Calculated properties

| formula | symmetry | system | functional | mean atomic volume [Å³ per atom] |
|---|---|---|---|---|
| tetragonal Sr2ZrRuO6 | I4/m, No. 87 | pressurized to 1.5 GPa | CHGNet 0.3.0 (machine-learned potential) | 13.3 |
| Sr2ZrTiO6 | P4/mmm | at 6 GPa | DFT-LDA | 12.3 |
| wurtzite aluminum phosphide | - | uniaxial strain ε = +3% along [1-100] | PET-OMat-S+D3(BJ) (machine-learned potential) | 20.5 |
| trigonal ordered In0.125Al0.875N | P3m1, No. 156 | - | PET-OMat-S (machine-learned potential) | 11.3 |